44.6Al2O3·20.7K2O·26.4SiO2·8.3SrO glass / r2SCAN with HSE06's shift (remark: a learned potential made the glass) / theoretical Tauc gap 5.41 eV / RI at 633 nm 1.546
Ge16Sb27Se57 glass / DFT (r2SCAN) (remark: a learned potential made the glass) / static dielectric constant ε_0 19.7
amorphous Si65Y35 oxide / hybrid DFT (HSE06) (remark: a learned potential made the glass) / theoretical band gap (tail states included) 5.79 eV
42.2ZrO2·20.5Al2O3·24.1HfO2·13.3BaO glass / r2SCAN with HSE06's shift (remark: a learned potential made the glass) / theoretical Tauc gap 5.34 eV / RI at 633 nm 1.951
Al0.62B0.2Si0.18O0.636N0.636 glass / DFT (r2SCAN) (remark: a learned potential made the glass) / static dielectric constant ε_0 8.14
52MgO·48SiO2 glass / DFT (r2SCAN) (remark: a learned potential made the glass) / theoretical band gap (tail states included) 4.04 eV
Ge6As27Te54.9Se12.1 glass / a learned potential / density 5.205 g/cm^3 / atom density 30.08 atoms/nm³ / average coordination number 2.508
Hf0.4Si0.31Al0.29O1.326N0.353 glass / DFT (r2SCAN) (remark: a learned potential made the glass) / static dielectric constant ε_0 11.5
61.3Al2O3·38.7SiO2 glass / r2SCAN with HSE06's shift (remark: a learned potential made the glass) / theoretical Tauc gap 5.83 eV / RI at 633 nm 1.644
Si49C40N11 glass (2.800 g/cc) / DFT (r2SCAN) (remark: a learned potential made the glass) / static dielectric constant ε_0 11.5
Ga11.5As24Te39.3S25.2 glass / a learned potential / density 4.679 g/cm^3 / atom density 33.44 atoms/nm³ / average coordination number 2.626
Sb49Se10S41 glass / r2SCAN+rVV10 (remark: a learned potential made the glass) / density 4.645 g/cm^3 / E 21.6 GPa / average coordination number 2.59 / average bond length d_avg 2.599 Å / formation energy per atom (E_form) -0.144 eV atom⁻¹
amorphous Zn50In40Sn10 oxide / DFT (r2SCAN) (remark: a learned potential made the glass) / static dielectric constant ε_0 15.2
Al0.64Zr0.36O0.738N0.628 glass / DFT (r2SCAN) (remark: a learned potential made the glass) / static dielectric constant ε_0 15.8
Ga9Ge37Se54 glass / r2SCAN+D3 (remark: a learned potential made the glass) / formation energy per atom (ΔE_f) -0.238 eV atom⁻¹
glassy Fe62Co24B14 / DFT (r2SCAN) (remark: a learned potential made the glass) / density 7.727 g/cm^3 / average coordination number 12.4 / average bond length d_avg 2.494 Å / formation energy per atom (E_form) 0.0350 eV atom⁻¹